DFT-r2SCAN run on Cu3 La2 Pd1 in Fmmm, #69, neutral Va_{La} (next to 8 Cu and 4 Pd), calculated in a cell of 36 atoms finished: average outward relaxation of the first-neighbor shell around the defect = -0.013 Å, displacement d_max of the most displaced host atom = 0.066 Å
DFT-r2SCAN run on Hf3 N6 Sc2 Y1 in C2/m, #12, neutral Va_{Hf} (site 2 of 2), calculated in a cell of 36 atoms finished: average outward relaxation of the first-neighbor shell around the defect = 0.157 Å, displacement d_max of the most displaced host atom = 0.180 Å
DFT-r2SCAN run on Au1 C1 Zr2 in P21/m, #11, neutral Va_{Au}, calculated in a cell of 32 atoms finished: average outward relaxation of the first-neighbor shell around the defect = -0.026 Å, displacement d_max of the most displaced host atom = 0.138 Å
DFT-r2SCAN run on Mg6ZnGa in C2/m, neutral Mg vacancy (next to 1 Ga, 10 Mg and 1 Zn), 32-atom cell finished: average outward relaxation of the first-neighbor shell around the defect = -0.085 Å, displacement d_max of the most displaced host atom = 0.254 Å
DFT-PBEsol run on Al1 Co3 Ga2 in P4/mmm, #123, neutral Va_{Al}, calculated in a cell of 24 atoms finished: average outward relaxation of the first-neighbor shell around the defect = -0.029 Å, displacement d_max of the most displaced host atom = 0.050 Å
DFT-r2SCAN run on Au4 Sr1 Zn6 in P-6m2, #187, neutral Zn_{Au} (8-fold site), calculated in a cell of 33 atoms finished: average outward relaxation of the first-neighbor shell around the defect = -0.038 Å, displacement d_max of the most displaced host atom = 0.103 Å
DFT-r2SCAN run on ScAsTe in P4/nmm, neutral As-on-Sc antisite, 24-atom cell finished: average outward relaxation of the first-neighbor shell around the defect = 0.038 Å, displacement d_max of the most displaced host atom = 0.138 Å
DFT-r2SCAN run on La2Co2Si in R-3m, neutral La vacancy, 35-atom cell finished: average outward relaxation of the first-neighbor shell around the defect = -0.026 Å, displacement d_max of the most displaced host atom = 0.421 Å
DFT-r2SCAN run on Mg2InN in R-3m, neutral Mg-on-In antisite, 28-atom cell finished: average outward relaxation of the first-neighbor shell around the defect = -0.021 Å, displacement d_max of the most displaced host atom = 0.105 Å
DFT-PBEsol run on Ni1 Pd1 Sr6 in P-31c, #163, neutral Ni_{Pd}, calculated in a cell of 32 atoms finished: average outward relaxation of the first-neighbor shell around the defect = -0.060 Å, displacement d_max of the most displaced host atom = 0.061 Å
DFT-r2SCAN run on Ge1 Si2 Sn1 in Ama2, #40, neutral Va_{Si} (next to 1 Ge and 3 Si), calculated in a cell of 32 atoms (remark: doubtful: a label or description may not fit the structure that was computed) finished: average outward relaxation of the first-neighbor shell around the defect = -0.622 Å
DFT-r2SCAN run on C1 Mo4 N4 Ta1 in P3m1, #156, neutral Va_{Mo} (site 4 of 4), calculated in a cell of 40 atoms finished: average outward relaxation of the first-neighbor shell around the defect = 0.055 Å, displacement d_max of the most displaced host atom = 0.135 Å
DFT-r2SCAN run on Al2 Ga5 In1 N8 in P3m1, #156, neutral Va_{N} (site 3 of 8), calculated in a cell of 48 atoms finished: average outward relaxation of the first-neighbor shell around the defect = -0.055 Å, displacement d_max of the most displaced host atom = 0.092 Å
DFT-r2SCAN run on YSc6GaN8 in Pmm2, neutral Sc vacancy (site 2 of 6), 32-atom cell finished: average outward relaxation of the first-neighbor shell around the defect = 0.140 Å, displacement d_max of the most displaced host atom = 0.202 Å
DFT-r2SCAN run on B2 P1 V5 in I4/mcm, #140, neutral Va_{V} (14-fold site), calculated in a cell of 32 atoms finished: average outward relaxation of the first-neighbor shell around the defect = -0.020 Å, displacement d_max of the most displaced host atom = 0.073 Å
DFT-r2SCAN run on Ca1 Pd9 Zr2 in P4/mmm, #123, neutral Va_{Pd} (site 3 of 4), calculated in a cell of 24 atoms finished: average outward relaxation of the first-neighbor shell around the defect = -0.034 Å, displacement d_max of the most displaced host atom = 0.060 Å